First-principles data

| Crystal | Symmetry | System | Functional | Remark | Result |
|---|---|---|---|---|---|
| 4H-SiC | - | Cu on the Si site, 4H polytype, charge -1, spin 1, on the hexagonal site of Si, about C3v symmetry, nucleus: Cu with 4 C at 2.00 to 2.03 Å, part of the defect and with the most spin | DFT-HSE06 | transition-metal guests' couplings missed their lab check; not fully relaxed; much of the isotropic part may be the PAW potential's error; the orbital term is left out, and may be large | ⁶³Cu isotropic hyperfine constant -148 MHz |
| amorphous In-Ga oxide (In:Ga = 2:1) | - | O atom (bonded to 3 In and 1 Ga; 3.58 Å from the defect) at interstitial H (charge -1; as a hydroxyl; nearest metals Ga at 2.4 Å, In at 2.6 Å, In at 2.6 Å, Ga at 2.8 Å and In at 2.9 Å) | HSE06 on r²SCAN geometries | such values missed their lab check; a learned potential made the glass; metals trap two of the electrons, and in HSE06 such forms are almost never as stable as charge +1 | ¹⁷O quadrupole coupling C_Q (eQV_zz/h) -2.91 MHz |
| excess Zn atom in non-crystalline Al₂O₃ | - | charge state +2, ground-state site in each structural model, averaged over models | DFT-r2SCAN | this method missed its lab check; a learned potential made the glass | separation of the zinc atom from its closest neighbor 1.91 Å |
| Nb | Im3̄m | freestanding NW (wire axis ∥ [110], D = 1.09 nm), 24 atoms/cell | DFT-r2SCAN | magnetic here, unlike the bulk, perhaps spuriously; functionals differ widely on its moments | largest local magnetic moment on any atom 0.56 Bohr magnetons; lowest signed atom-resolved magnetic moment (positive along the largest moment) -0.56 Bohr magnetons; Σμ_i over all atoms in the 24-atom cell 0.00 Bohr magnetons |
| the aqueous cleavage of the Si-O bond of Si(OSiH3)2F-OSiH3 (a cluster model of SiO2) by HO2⁻ (keeping its O-O bond) | - | 3 further explicit waters, etchant at 1 mol/L, associative path | ωB97M-V/C-PCM//B3LYP-D4 | this method missed its lab check | reactant-complex free energy at 25 °C, referenced to the free reactants 23.1 kJ mol⁻¹; relative Gibbs energy of TS1 (Si-O formation, 25 °C, separated reactants taken as zero) 24.4 kJ mol⁻¹; ΔG(separated reactants → intermediate adduct) at 25 °C -20.8 kJ mol⁻¹; Gibbs free energy of TS2 (Si–O bond cleavage with H transfer) relative to the separated reactants at 25 °C 44.3 kJ mol⁻¹; G(product complex) − G(separated reactants) at 25 °C -13.6 kJ mol⁻¹ |
| monoclinic ZrO₂ | - | Zr monovacancy, charge -1, spin 1/2, about C1 symmetry, nucleus: Zr with 7 O at 2.06 to 2.28 Å, 5.8 Å from the atom with the most spin | DFT-HSE06 | the state is in doubt; the isotropic part is numerically unsure by about 3 MHz; the isotropic part lacks core polarization | a_iso(⁹¹Zr) -0.66 MHz |
| monoclinic Ga₂O₃ | - | Te on the O site, O site in a shell of 3 Ga, mean radius 1.91 Å, charge states +4 and +3 with net moments of 0 μB and 1 μB respectively | HISS | the same atoms are lower as another defect; a lower electronic state was found; one charge is never the lowest (negative U); an unsure charge correction; such values missed their lab check | Franck–Condon relaxation energy in charge state +4 after a vertical transition from charge state +3 2.20 eV |
| InGaZnO4 | P2/m | Co on Ga's site, Ga and Zn ordered in rows, charge 0, spin 2, about Cs symmetry, nucleus: O with 1 Co at 1.98 Å and 3 In at 2.20 to 2.22 Å, 1.98 Å from the atom with the most spin | DD-PBE0 on HSE06 geometries | - | ¹⁷O hyperfine coupling (A_xx + A_yy + A_zz)/3 -15.6 MHz; anisotropic ¹⁷O hyperfine coupling constant b (A∥ = a + 2b) -3.70 MHz; ¹⁷O quadrupole coupling constant -0.90 MHz; N↑ − N↓ in the atom's Voronoi cell 0.115 electrons |
| surface-bound Ru(CO)₄ on aluminum-terminated RuAl(100) | - | - | detailed balance with unit sticking on r²SCAN+rVV10//rev-vdW-DF2 | the same calculation in rev-vdW-DF2 missed its lab check on binding energies | log₁₀ of the desorption rate coefficient in s⁻¹ at 200 °C -15.3; log₁₀ of the desorption rate coefficient in s⁻¹ at 300 °C -9.6; log₁₀ of the desorption rate coefficient in s⁻¹ at 400 °C -5.6 |
| gas-phase dissociative electron attachment e⁻ + AlCl3(NHMe2) → AlCl3⁻ + HNMe2 | - | - | CCSD(T)//ωB97X-D3(BJ) | not checked against measurements | 0 K thermochemical limit for the reaction 0.56 eV |
| bare NiAl(110) | - | surface Al atom (bonded to 6 Ni and 4 Al, and to C of the adsorbate; level with the adsorbate-free surface's top heavy atom) beside reacted GaEt3 (split into C4H10Ga (on Al and Ni) and C2H5 (on Al and Ni)), coverage 1.08 per nm² | r²SCAN+rVV10 | other products may be lower | smallest bond length d(Al–Ni) 2.45 Å; Al-Ni bond length (max) 2.53 Å; length of the shortest aluminum–aluminum bond 2.88 Å; d_max(Al–Al) 2.94 Å; bond length between surface Al and adsorbate C 2.13 Å |
| gaseous MoCpCl(CO)3 | - | name: tricarbonylchloro(cyclopentadienyl)molybdenum | binary-encounter-Bethe (BEB) theory on Hartree-Fock orbitals with an ωB97M-V threshold | not checked against measurements; Hartree-Fock's electronic state may differ from DFT's | Maxwellian EII rate coefficient at kT_e = 2 eV 8.7e-16 m³/s; Maxwellian EII rate coefficient at kT_e = 3 eV 5.8e-15 m³/s; Maxwellian EII rate coefficient at kT_e = 5 eV 3.4e-14 m³/s; Maxwellian EII rate coefficient at kT_e = 10 eV 1.7e-13 m³/s |
| V_O in amorphous In-Ga-Zn-O (In:Ga:Zn = 3:2:1 at. ratio) | - | E_F at CBM, ½O₂ as reference state, 174-atom structure no. 7 | DFT-r2SCAN | a learned potential made the glass; not checked against measurements | formation energy at the most stable site in charge state +2 2.09 eV; formation energy at the most stable site in charge state 0 2.73 eV |
| amorphous Si₂N₂O (1.7 NH₂/nm², 3.4 OH/nm², 3.4 NH/nm²) | - | reaction O-H* + GeCl4 → O-GeCl3* + HCl, in-plane cell area 1.18 nm², pressure of the gas 10 Pa | transition-state theory on ωB97M-V//r²SCAN+rVV10 | r2SCAN+rVV10 missed its lab check on sticking probabilities; includes a surface proton's move; its edge-sharing tetrahedra may be unusually reactive; one patch of a glass that a learned potential made; the slab has a lower form; with estimated vibrations | log10 of the rate constant from the adsorbed state in s⁻¹ at 250 °C 5.3 |
| surface reaction SiHOC(CH₃)(CHC(CH₃)(O))_ads → acac_ads + SiH_ads on Ir(211) | - | acac: acetylacetonate | RPBE//rev-vdW-DF2 | not checked against measurements | ΔE of reaction with adsorbates at infinite separation -0.79 eV |
| pair of neutral He and Ag atoms in vacuum | - | lowest-energy state found, zero impact parameter, as a function of c.m. collision energy | scalar-relativistic MP2 | not checked against measurements | minimum approach distance at an energy of 1000 eV 0.2754 Å; minimum approach distance at an energy of 3000 eV 0.1552 Å |